DFT results

## AuCu3O2 (P2)
r2SCAN+rVV10 results
mean electron effective mass: 1.29 electron masses